Computed values

DFT (r2SCAN) gives the MoCoGe (0 0 1) surface (No. 62) (3.5 Å slab) a computed band gap of 0.00 eV. r2SCAN+rVV10 gives a palladium-for-iridium substitution (Pd_Ir) (site 2 of 2) in VCrIr₆ (No. 187) (site fraction 1/18) a near-Fermi-level density of states (DOS, window half-width ≈ 0.4 eV) of 0.652 states/eV per atom. DFT-PBEsol predicts that the Sc₂PdCu₂ (1 0 0) surface (No. 127) (13.7 Å slab) has a near-Fermi-level density of states (DOS, window half-width ≈ 0.2 eV) of 0.774 states/eV per atom. TM gives Nb2Ni3 (C2/m) a near-Fermi-level density of states (DOS, window half-width ≈ 0.4 eV) of 1.014 states/eV per atom. DFT (r2SCAN) predicts that a palladium-for-ruthenium substitution (Pd_Ru) in WMoRuIr (No. 47) (site fraction 1/8) has a lattice constant a of 3.861 Å, a lattice parameter b of 3.905 Å, a cell parameter along the c axis of 3.914 Å, an avg. dopant–NN distance (12 neighbors) of 2.774 Å and a relative change in volume per atom of 0.146 %. hybrid DFT (HSE06) predicts that MnFeCo₄Ni₄ (No. 25) (remark: doubtful: it relaxed to a cell whose proportions differ from the given one's by over 8%) has a magnetic moment of 1.83 μB/atom. DFT (r2SCAN) predicts that the BaCaZn (1 1 0) surface (No. 129) (10.9 Å slab) has a surface formation energy of 0.45 J m⁻². MS-B86bl predicts that SiP (silicon phosphide) (No. 58) has an onset of the high-absorption region (α ≥ 10/μm) of 1.963 eV, a reflectance at 589 nm of 38.75 %, an index of refraction at 589 nm of 4.149, an optical extinction coefficient at a wavelength of 589 nm of 0.762, an index of refraction at 193 nm of 1.566 and an optical extinction coefficient at a wavelength of 193 nm of 2.737. hybrid DFT (HSE06) predicts that the Ti₄Ru (101̄0) surface (No. 166) (8.9 Å slab) has an E_vac − EF of 3.37 eV. PET-OMat-S (machine-learned potential) predicts that Y₂Pd₂Cu₃ (No. 12) has a volume per atom of 17.8 Å³/atom. MS-B86bl gives NiCu2AgAl (Pm) a magnetic moment of 0.07 μB/atom. hybrid DFT (HSE06) gives a neutral phosphorus-on-antimony antisite (P_Sb) (site 1 of 2) in ordered AlP₀.₄Sb₀.₆ (No. 44) (periodic cell with 30 atoms) a computed widest band gap in the vicinity of the Fermi level of 1.151 eV and a computed energy gap between occupied and unoccupied states of 1.151 eV. hybrid DFT (HSE06) predicts that Sc substituting for Y in hcp Y (P63/mmc) (1 in 36) has a ΔE_sub of 0.15 eV. DFT (r2SCAN) predicts that Ta substituting for Ba in rhombohedral BaBiO3 (R-3) (1 in 8) has an avg. dopant–NN distance (3 neighbors) of 1.885 Å and a relative change in volume per atom of 1.530 %. hybrid DFT (HSE06) gives the (11-20) surface of Sb4Te3 (R-3m) (10.8 Å film) (remark: doubtful: it includes the strain energy of another functional's geometry) a surface formation energy of 0.43 J m⁻². hybrid DFT (HSE06) predicts that the neutral hydrogen interstitial (Hᵢ) in PtNi₃Zn₄ (No. 47) (32-atom simulation cell, with respect to the elemental phases) (remark: doubtful: it includes the strain energy of another functional's geometry) has a formation enthalpy of 0.41 eV. PBEsol+U predicts that Ba2UCoO6 (Fm-3m) (remark: doubtful) has a near-Fermi-level density of states (DOS, window half-width ≈ 0.4 eV) of 0.397 states/eV per atom and a spin polarisation in the vicinity of the Fermi level of -86.92 %. HLE17 predicts that the (101̄0) surface plane of TaAs (tantalum arsenide) (No. 194) (8.7 Å slab) has an E_vac − EF of 5.28 eV. r2SCAN+rVV10 gives the neutral fluorine interstitial (Fᵢ) in TaWSe₄ (No. 187) (periodic cell with 24 atoms) a near-Fermi-level density of states (DOS, window half-width ≈ 0.4 eV) of 0.199 states/eV per atom. hybrid DFT (HSE06) gives the BaCrS₃ (101̄0) surface (No. 194) (11.4 Å slab) a magnetic moment of 0.40 μB/atom. DFT-PBEsol gives NbMoAs2 (Pc) a Debye temperature from elastic constants of 447.9 K. PET-OMat-S (machine-learned potential) gives Ag4Cd2Ge2SeSTe6 (Pm) a polycrystalline shear wave velocity of 1.531 km s⁻¹ and a Debye temperature from elastic constants of 162.8 K. DFT-PBEsol predicts that a neutral Rh-on-Mn antisite in TiMnRhSn (F-43m) (32-atom cell) has an average outward displacement of the defect's nearest neighbors of 0.039 Å and a largest host-atom relaxation distance of 0.043 Å. DFT (LDA) predicts that the LaYAgAl (1 1 0) surface (No. 99) (5.0 Å slab) has an E_vac − EF of 3.18 eV. DFT (r2SCAN) gives the InGa₂As₂Sb (0 1 0) surface (No. 8) (10.5 Å slab) an E_vac − E_VBM of 5.03 eV. DFT (r2SCAN) predicts that black orthorhombic cesium lead iodide has a conduction-band effective mass of 0.54 mₑ. PBEsol+DMFT predicts that CuBi₂S₄ (No. 12) has a max. long-lived d moment (PM state) of 0.085 μB, a highest instantaneous on-site magnetic moment of the d electrons of 0.482 μB and a quasiparticle mass enhancement 1/Z of 1.033. DFT (r2SCAN) gives the Ta₂TiO₆ (0 0 1) surface (No. 136) (4.4 Å slab) an average nearest-neighbor distance of 1.903 Å, a slab thickness between the outermost nuclei of 2.829 Å and a minimum distance between any two atoms of 1.874 Å. DFT (LDA) predicts that Hf₂ZrRu₃Co₃Al₃ (No. 44) has a near-Fermi-level density of states (DOS, window half-width ≈ 0.4 eV) of 0.288 states/eV per atom. DFT (r2SCAN) predicts that a neutral zinc vacancy (V_Zn) in ScPtZn (No. 157) (periodic cell with 27 atoms) has an average outward displacement of the defect's nearest neighbors of -0.073 Å and a largest host-atom relaxation distance of 0.247 Å. PET-OMAD-S (machine-learned potential) gives InGaAl₄As₆ (No. 8) a bulk modulus B0 of 64 GPa. hybrid DFT (HSE06) predicts that a neutral germanium vacancy (V_Ge) in CaAuAl₄Ge₂ (No. 166) (periodic cell with 32 atoms) has a near-Fermi-level density of states (DOS, window half-width ≈ 0.4 eV) of 0.155 states/eV per atom.